Computed values

N_O + H near the interface of amorphous HfO$_2$ on amorphous In$_3$GaZn$_2$O$_8$ (within non-crystalline In$_3$GaZn$_2$O$_8$, 0.5 Å from interface no. 1) was studied in HISS (remark: one site in one model; a metastable level in HSE06; the passivant doesn't stay bonded at the defect; a nearby site is lower; a lower state of another sort isn't counted; includes a wider rearrangement of the stack; the same calculation in HSE06 missed its lab check), where its defect level (+5/+4) above E$_V$ of a-In$_3$GaZn$_2$O$_8$ equals 1.67 eV.
Al_In + H near the interface of amorphous Al$_2$O$_3$ on amorphous In$_3$GaZn$_2$O$_8$ (within non-crystalline Al$_2$O$_3$, 0.1 Å from interface no. 1) was studied in TASK (remark: one site in one model; one charge is only metastable; the glass itself may hold the carrier; includes a wider rearrangement of the stack; involves a charge at which the stack's own anions bond to each other; the same calculation in HSE06 missed its lab check), where its defect level (+3/+1) above E$_V$ of a-In$_3$GaZn$_2$O$_8$ equals -0.58 eV.